Computed values

## WNb [Cmmm]
revPBE results
B_0: 235 GPa

## MgSnGe₂Sb₄ [#8], -3% uniaxial strain along [010]
SCAN results
density of states N(E) averaged over approximately E_F ± 0.2 eV: 0.361 states/eV per atom

## Ti3TlC [Pm-3m], on the lattice of Ti3AlC
GGA-PBEsol results
density of states N(E) averaged over approximately E_F ± 0.2 eV: 0.778 states/eV per atom
ħω_p (directional average): 2.752 eV
directionally averaged resistivity–mean free path product: 15.28 10⁻¹⁶ Ω m²

## ordered SnZr₀.₅Ti₀.₅O₃ [#25], +1.5% uniaxial strain along [010]
r²SCAN results
elastic strain energy: 1.258 meV per atom
σ (uniaxial, tension positive): 2.063 GPa

## B₂PN, nanosheet, -3% biaxial strain in its plane
MACE-MPA-0 (machine-learned potential) results
remark: doubtful: it relaxed to a cell whose proportions differ from the given one's by over 8%
lowest Γ-point phonon frequency excluding acoustic modes (imaginary reported as negative): -146.9 1/cm

## ScAl3N4 [P3m1], on the lattice of GaAl3N4
GGA-PBE results
hole conductivity effective mass (directional harmonic mean): 1.235 mₑ

## ordered Sn₀.₁₂₅Si₀.₈₇₅C [#6], +6.75% shear strain between [010] and [001]
GGA-PBE results
lowest Γ-point phonon frequency excluding acoustic modes (imaginary reported as negative): 119.8 1/cm
direction-averaged optical dielectric constant: 7.588
n_∞ (orientational average): 2.755

## NaCuFeO₂ [#62]
r²SCAN results
total magnetic moment per atom: 0.80 Bohr magnetons per atom

## Zn₃S₂Se [#8], Cm order
Stillinger-Weber (force field) results
energy relative to the ordered Imm2 structure: 1.680 meV per atom

## LiAgH₂ [#31]
SevenNet-0 (machine-learned potential) results
V/N: 10.2 Å^3/atom

## GeBi₂S₂Te₂, nanosheet, +1.6% uniaxial strain in its plane, at right angles to a shortest lattice vector
HSE results
computed energy band gap: 1.20 eV

## AgAsNF [#160], on the lattice of NaAsNF
PW91 results
computed smallest valence-to-conduction band gap at the same k-point: 1.393 eV